Calculations on a metal with a share of the trapped electrons at interstitial H (charge -1; with two electrons trapped on metals) in a-InGaZnO4 (cooling rate 3 K/ps) with HSE06 on r²SCAN geometries (remark: such values missed their lab check; a learned potential made the glass; some sites may ionize in a larger cell; most sites include a lasting rearrangement of the glass; most sites are probably less stable than at charge +1) yield a zinc-67 quadrupolar coupling magnitude C_Q averaged across 6 sites where the atom is zinc of 24.6 MHz, a minimum absolute nuclear quadrupole coupling constant C_Q of zinc-67 among 6 sites where that atom is zinc of 8.5 MHz, a ⁶⁷Zn C_Q magnitude (max of 6 Zn sites) of 48.2 MHz, a standard deviation (1σ) of the magnitude of the ⁶⁷Zn quadrupolar coupling constant C_Q over 6 Zn sites of 13.1 MHz, an arithmetic mean of the unsigned ⁷¹Ga quadrupole couplings C_Q (eQV_zz/h) at 11 such gallium sites of 21.2 MHz and a minimum absolute ⁷¹Ga quadrupolar coupling constant C_Q among 11 sites where that atom is Ga of 7.9 MHz. Calculations on a metal with a share of the trapped electrons at an O vacancy (charge 0) in amorphous In-Zn-O with In:Zn = 1:3 with LAK on r²SCAN geometries (remark: such values missed their lab check; a learned potential made the glass; some sites may ionize in a larger cell; some sites aren't minima in HSE06; some sites include a lasting rearrangement of the glass) yield a zinc-67 quadrupolar coupling magnitude C_Q averaged across 16 sites where the atom is zinc of 23.7 MHz, a minimum absolute nuclear quadrupole coupling constant C_Q of zinc-67 among 16 sites where that atom is zinc of 9.3 MHz, a ⁶⁷Zn C_Q magnitude (max of 16 Zn sites) of 45.9 MHz and a standard deviation (1σ) of the magnitude of the ⁶⁷Zn quadrupolar coupling constant C_Q over 16 Zn sites of 13.3 MHz. With HSE06 on r²SCAN geometries, we obtain for the metal atom (of those within 4 Å) whose 1s level changes most at interstitial H (charge +1) in amorphous In-Ga-Zn oxide (In:Ga:Zn = 1:4:1) (remark: such values missed their lab check; a learned potential made the glass; some sites include a lasting rearrangement of the glass) a zinc-67 quadrupolar coupling magnitude C_Q averaged across 5 sites where the atom is zinc of 25.2 MHz, a minimum absolute nuclear quadrupole coupling constant C_Q of zinc-67 among 5 sites where that atom is zinc of 10.2 MHz, a ⁶⁷Zn C_Q magnitude (max of 5 Zn sites) of 44.6 MHz, a standard deviation (1σ) of the magnitude of the ⁶⁷Zn quadrupolar coupling constant C_Q over 5 Zn sites of 14.3 MHz, an arithmetic mean of the unsigned ⁷¹Ga quadrupole couplings C_Q (eQV_zz/h) at 24 such gallium sites of 20.0 MHz and a minimum absolute ⁷¹Ga quadrupolar coupling constant C_Q among 24 sites where that atom is Ga of 10.8 MHz. Calculations on a metal with a share of the trapped electrons at an O vacancy (charge 0) in non-crystalline In–Ga–Zn oxide with [In]:[Ga]:[Zn] = 2:1:2 with LAK on r²SCAN geometries (remark: such values missed their lab check; a learned potential made the glass; some sites may ionize in a larger cell; some sites include a lasting rearrangement of the glass) yield a zinc-67 quadrupolar coupling magnitude C_Q averaged across 12 sites where the atom is zinc of 26.5 MHz, a minimum absolute nuclear quadrupole coupling constant C_Q of zinc-67 among 12 sites where that atom is zinc of 11.8 MHz, a ⁶⁷Zn C_Q magnitude (max of 12 Zn sites) of 49.5 MHz, a standard deviation (1σ) of the magnitude of the ⁶⁷Zn quadrupolar coupling constant C_Q over 12 Zn sites of 12.0 MHz, an arithmetic mean of the unsigned ⁷¹Ga quadrupole couplings C_Q (eQV_zz/h) at 16 such gallium sites of 19.7 MHz and a minimum absolute ⁷¹Ga quadrupolar coupling constant C_Q among 16 sites where that atom is Ga of 11.0 MHz. With LAK on r²SCAN geometries, we obtain for the metal atom (of those within 4 Å) whose 1s level changes most at an O vacancy (charge +2) in amorphous In-Zn-O with In:Zn = 2:1 (remark: such values missed their lab check; a learned potential made the glass; some sites include a lasting rearrangement of the glass) a zinc-67 quadrupolar coupling magnitude C_Q averaged across 11 sites where the atom is zinc of 37.7 MHz, a minimum absolute nuclear quadrupole coupling constant C_Q of zinc-67 among 11 sites where that atom is zinc of 13.5 MHz, a ⁶⁷Zn C_Q magnitude (max of 11 Zn sites) of 60.8 MHz, a standard deviation (1σ) of the magnitude of the ⁶⁷Zn quadrupolar coupling constant C_Q over 11 Zn sites of 16.8 MHz, a magnitude of the ⁶⁷Zn quadrupole coupling constant C_Q (e²qQ/h), mean of 5 sites bonded to 3 O of 52.3 MHz and a magnitude of the ⁶⁷Zn quadrupole coupling constant C_Q (e²qQ/h), mean of 5 sites bonded to 4 O of 27.6 MHz. Calculations on the nearest metal to an H on metal at an O vacancy holding one H (charge -1; with two electrons trapped on metals) in amorphous Ga-Zn-O with Ga:Zn = 5:1 with LAK on r²SCAN geometries (remark: such values missed their lab check; a learned potential made the glass) yield a zinc-67 quadrupolar coupling magnitude C_Q averaged across 4 sites where the atom is zinc of 22.4 MHz, a minimum absolute nuclear quadrupole coupling constant C_Q of zinc-67 among 4 sites where that atom is zinc of 13.7 MHz, a ⁶⁷Zn C_Q magnitude (max of 4 Zn sites) of 29.4 MHz and a standard deviation (1σ) of the magnitude of the ⁶⁷Zn quadrupolar coupling constant C_Q over 4 Zn sites of 7.1 MHz. Calculations on a metal with a share of the trapped electrons at interstitial H (charge -1; with two electrons trapped on metals) in amorphous In-Ga-Zn oxide (In:Ga:Zn = 5:1:6) with r2SCAN (remark: such values missed their lab check; a learned potential made the glass; most sites may ionize in a larger cell; some sites aren't minima in HSE06; most sites include a lasting rearrangement of the glass; most sites are probably less stable than at charge +1) yield a zinc-67 quadrupolar coupling magnitude C_Q averaged across 12 sites where the atom is zinc of 17.0 MHz, a minimum absolute nuclear quadrupole coupling constant C_Q of zinc-67 among 12 sites where that atom is zinc of 10.1 MHz, a ⁶⁷Zn C_Q magnitude (max of 12 Zn sites) of 23.0 MHz and a standard deviation (1σ) of the magnitude of the ⁶⁷Zn quadrupolar coupling constant C_Q over 12 Zn sites of 4.3 MHz.